formula, space group, functional, V/N [Å^3/atom]
orthorhombic In3B2As5, Imm2, r²SCAN, 21.7